Computed values

PET-OMat-S (machine-learned potential) gives Na5PS [P4/mmm, no. 123] a C44 of 33.86 GPa, a Hill-averaged Poisson ratio of 0.136, a longitudinal acoustic velocity (polycrystalline average) of 5.709 km s⁻¹, a transverse sound velocity vt of the polycrystalline aggregate of 3.705 km s⁻¹ and a θD from elastic constants of 429.3 K. MACE-MPA-0 (machine-learned potential) gives Y6NbS12 [R-3, no. 148] a C44 of 17.55 GPa, a Hill-averaged Poisson ratio of 0.374, a longitudinal acoustic velocity (polycrystalline average) of 4.605 km s⁻¹, a transverse sound velocity vt of the polycrystalline aggregate of 2.062 km s⁻¹ and a θD from elastic constants of 241.6 K. MACE-MPA-0 (machine-learned potential) gives LiSc2AuO2Te2 [P-4m2, no. 115] a C44 of 5.01 GPa, a Hill-averaged Poisson ratio of 0.377, a longitudinal acoustic velocity (polycrystalline average) of 3.715 km s⁻¹, a transverse sound velocity vt of the polycrystalline aggregate of 1.649 km s⁻¹ and a θD from elastic constants of 210.6 K. PET-OMAD-S (machine-learned potential) gives CaPdTe [I41md, no. 109] a C44 of 10.62 GPa, a Hill-averaged Poisson ratio of 0.379, a longitudinal acoustic velocity (polycrystalline average) of 3.779 km s⁻¹, a transverse sound velocity vt of the polycrystalline aggregate of 1.669 km s⁻¹ and a θD from elastic constants of 193.0 K. PET-OMAD-S (machine-learned potential) predicts that ZrHgS2 [R-3m, no. 166] has a C44 of 4.61 GPa and a Hill-averaged Poisson ratio of 0.247. PET-OMat-S (machine-learned potential) gives WFe4 [I4/mmm, no. 139] a C44 of 109.1 GPa, a Hill-averaged Poisson ratio of 0.321, a longitudinal acoustic velocity (polycrystalline average) of 5.191 km s⁻¹, a transverse sound velocity vt of the polycrystalline aggregate of 2.663 km s⁻¹ and a θD from elastic constants of 383.9 K. PET-MAD-S 1.6 (machine-learned potential) gives In2B2PSb3 [P3m1, no. 156] a C44 of 26.33 GPa, a Hill-averaged Poisson ratio of 0.284, an empirical Vickers hardness estimate of 4.888 GPa, a longitudinal acoustic velocity (polycrystalline average) of 4.327 km s⁻¹, a transverse sound velocity vt of the polycrystalline aggregate of 2.375 km s⁻¹ and a θD from elastic constants of 275.5 K. EAM (force field) gives TiWCu [P4/nmm, no. 129] a C44 of 90.95 GPa, a Hill-averaged Poisson ratio of 0.288, a longitudinal acoustic velocity (polycrystalline average) of 4.769 km s⁻¹, a transverse sound velocity vt of the polycrystalline aggregate of 2.602 km s⁻¹ and a θD from elastic constants of 347.7 K. MACE-MPA-0+D3(BJ) (machine-learned potential) gives In3GaTe4 [R3m, no. 160] a C44 of 9.47 GPa and a Hill-averaged Poisson ratio of 0.235. PET-MAD-S 1.6 (machine-learned potential) predicts that Rh2PdGa [I4/mmm, no. 139] has a C44 of 98.18 GPa, a Hill-averaged Poisson ratio of 0.397, a longitudinal acoustic velocity (polycrystalline average) of 4.741 km s⁻¹, a transverse sound velocity vt of the polycrystalline aggregate of 1.961 km s⁻¹ and a θD from elastic constants of 273.8 K. PET-OMat-S (machine-learned potential) gives CaZn2Ag2 [I4/mmm] a C44 of 18.51 GPa, a Hill-averaged Poisson ratio of 0.415, a longitudinal acoustic velocity (polycrystalline average) of 3.172 km s⁻¹, a transverse sound velocity vt of the polycrystalline aggregate of 1.206 km s⁻¹ and a θD from elastic constants of 148.0 K. PET-OMat-S (machine-learned potential) gives Ba2Ca2InGa3Al4 [I4mm, no. 107] a C44 of 17.49 GPa, a Hill-averaged Poisson ratio of 0.229, a longitudinal acoustic velocity (polycrystalline average) of 3.700 km s⁻¹, a transverse sound velocity vt of the polycrystalline aggregate of 2.194 km s⁻¹ and a θD from elastic constants of 240.9 K. PET-OMAD-S (machine-learned potential) gives W4V2CN5 [P3m1, no. 156] a C44 of 188.5 GPa, a Hill-averaged Poisson ratio of 0.278, a longitudinal acoustic velocity (polycrystalline average) of 6.615 km s⁻¹, a transverse sound velocity vt of the polycrystalline aggregate of 3.669 km s⁻¹ and a θD from elastic constants of 574.1 K. PET-OMAD-S (machine-learned potential) gives Ca4CdTe5 [I4/mmm, no. 139] a C44 of 16.16 GPa, a Hill-averaged Poisson ratio of 0.252, a longitudinal acoustic velocity (polycrystalline average) of 3.759 km s⁻¹, a transverse sound velocity vt of the polycrystalline aggregate of 2.163 km s⁻¹ and a θD from elastic constants of 229.2 K. PET-OMAD-S (machine-learned potential) gives AgAuSn [R-3m] a C44 of 11.96 GPa, a Hill-averaged Poisson ratio of 0.412, a longitudinal acoustic velocity (polycrystalline average) of 2.849 km s⁻¹, a transverse sound velocity vt of the polycrystalline aggregate of 1.101 km s⁻¹ and a θD from elastic constants of 134.7 K. BEEF-vdW gives NiIr7 [Fm-3m, no. 225] a C44 of 226.5 GPa, a largest atomic spin magnetic moment of 0.957 μ_B, a Hill-averaged Poisson ratio of 0.245, a longitudinal acoustic velocity (polycrystalline average) of 5.229 km s⁻¹, a transverse sound velocity vt of the polycrystalline aggregate of 3.040 km s⁻¹ and a θD from elastic constants of 413.4 K. Stillinger-Weber (force field) gives HgZnS2 [P3m1, no. 156] a C44 of 22.94 GPa, a Hill-averaged Poisson ratio of 0.354, a longitudinal acoustic velocity (polycrystalline average) of 4.499 km s⁻¹, a transverse sound velocity vt of the polycrystalline aggregate of 2.139 km s⁻¹ and a θD from elastic constants of 254.5 K. PBEsol predicts that MgPd2Ag [Fm-3m, no. 225] has a C44 of 78.19 GPa, a ħω_p (directional average) of 5.701 eV, a bulk resistivity × MFP, directional mean of 16.05 10⁻¹⁶ Ω m² and a Hill-averaged Poisson ratio of 0.399. MACE-MPA-0+D3(BJ) (machine-learned potential) predicts that LuH2Br [R-3m, no. 166] has a C44 of 11.80 GPa and a Hill-averaged Poisson ratio of 0.221. PBEsol gives TlAlPAs [R3m, no. 160] a C44 of 27.36 GPa, a Hill-averaged Poisson ratio of 0.284, a longitudinal acoustic velocity (polycrystalline average) of 4.322 km s⁻¹, a transverse sound velocity vt of the polycrystalline aggregate of 2.373 km s⁻¹ and a θD from elastic constants of 269.8 K. PET-OMat-S (machine-learned potential) predicts that HfPb2SiO8 [I-4m2] has a C44 of 11.76 GPa, a Hill-averaged Poisson ratio of 0.398, a longitudinal acoustic velocity (polycrystalline average) of 4.741 km s⁻¹, a transverse sound velocity vt of the polycrystalline aggregate of 1.953 km s⁻¹ and a θD from elastic constants of 277.4 K. SevenNet-l3i5 (machine-learned potential) gives CsAgPbF6 [P312, no. 149] a C44 of 8.69 GPa, a Hill-averaged Poisson ratio of 0.346, a longitudinal acoustic velocity (polycrystalline average) of 2.443 km s⁻¹, a transverse sound velocity vt of the polycrystalline aggregate of 1.185 km s⁻¹ and a θD from elastic constants of 137.9 K. PET-MAD-S 1.6 (machine-learned potential) gives LuZrPSe [R3m] a C44 of 71.23 GPa, a Hill-averaged Poisson ratio of 0.263, a longitudinal acoustic velocity (polycrystalline average) of 4.838 km s⁻¹, a transverse sound velocity vt of the polycrystalline aggregate of 2.744 km s⁻¹ and a θD from elastic constants of 331.4 K. SevenNet-l3i5 (machine-learned potential) gives LiLaTe2 [R-3m, no. 166] a C44 of 5.49 GPa, a Hill-averaged Poisson ratio of 0.375, a longitudinal acoustic velocity (polycrystalline average) of 2.706 km s⁻¹, a transverse sound velocity vt of the polycrystalline aggregate of 1.209 km s⁻¹ and a θD from elastic constants of 129.0 K. MACE-MPA-0 (machine-learned potential) gives In5PSb4 [R3m, no. 160] a C44 of 15.08 GPa, a Hill-averaged Poisson ratio of 0.320, an empirical Vickers hardness estimate of 2.687 GPa, a longitudinal acoustic velocity (polycrystalline average) of 3.554 km s⁻¹, a transverse sound velocity vt of the polycrystalline aggregate of 1.827 km s⁻¹ and a θD from elastic constants of 188.0 K. PET-MAD-S 1.6 (machine-learned potential) gives MgCd4Se5 [R3m, no. 160] a C44 of 13.99 GPa, a Hill-averaged Poisson ratio of 0.350, a longitudinal acoustic velocity (polycrystalline average) of 3.695 km s⁻¹, a transverse sound velocity vt of the polycrystalline aggregate of 1.773 km s⁻¹ and a θD from elastic constants of 194.7 K. PET-OMAD-S (machine-learned potential) predicts that SrCaTi2N4 [P4mm, no. 99] has a C44 of 59.00 GPa and a Hill-averaged Poisson ratio of 0.316. PET-OMat-S (machine-learned potential) gives Sc2RuPt [P4/mmm, no. 123] a C44 of 54.48 GPa, a Hill-averaged Poisson ratio of 0.313, a longitudinal acoustic velocity (polycrystalline average) of 4.822 km s⁻¹, a transverse sound velocity vt of the polycrystalline aggregate of 2.515 km s⁻¹ and a θD from elastic constants of 324.7 K. MACE-MPA-0 (machine-learned potential) predicts that Ta2W2Ti [I4mm, no. 107] has a C44 of 47.04 GPa, a Hill-averaged Poisson ratio of 0.354, a longitudinal acoustic velocity (polycrystalline average) of 4.290 km s⁻¹, a transverse sound velocity vt of the polycrystalline aggregate of 2.037 km s⁻¹ and a θD from elastic constants of 265.5 K. HSE06 gives Pd5AgS [P4/mmm, no. 123] a C44 of 14.97 GPa, a Hill-averaged Poisson ratio of 0.400, a longitudinal acoustic velocity (polycrystalline average) of 4.307 km s⁻¹, a transverse sound velocity vt of the polycrystalline aggregate of 1.759 km s⁻¹ and a θD from elastic constants of 238.2 K. PET-MAD-S 1.6 (machine-learned potential) predicts that AlP3 [R-3m, no. 166] has a C44 of 39.76 GPa, a Hill-averaged Poisson ratio of 0.227, a longitudinal acoustic velocity (polycrystalline average) of 7.280 km s⁻¹, a transverse sound velocity vt of the polycrystalline aggregate of 4.326 km s⁻¹ and a θD from elastic constants of 553.0 K. rVV10 gives Mg2VI6 [P-31m, no. 162] a C44 of 6.45 GPa, a largest atomic spin magnetic moment of 2.720 μ_B and a Hill-averaged Poisson ratio of 0.276.